Calculated properties

According to r2SCAN+rVV10, Ac2HgO2 (space group I4/mmm, #139) has a volume of 24.4 Å³ per atom.

At the r2SCAN level, AgBaCaSr2 (space group P4/mmm, #123) shows a wavelength (dip in reflectance) of 440 nm and a reflectance (dip in reflectance) of 44 %.

At the r2SCAN+rVV10 level, CdPuRbTe3 (space group Cmcm, #63) shows an electrons per atom (filled shells, Rb 4p) of 6.0, a band centre from the valence band top (filled shells, Rb 4p) of -11.58 eV, an electrons per atom (filled shells, Cd 4d) of 10, a band centre from the valence band top (filled shells, Cd 4d) of -8.95 eV, an electrons per atom (filled shells, Pu 6d) of 2.2 and an electrons per atom (filled shells, Pu 5f) of 5.4.

According to r2SCAN shifted to the HSE06 gap, AgO4RbS (space group P31c, #159) has a refractive index at 589 nm (across c) of 1.62 and a refractive index at 589 nm (along c) of 1.61.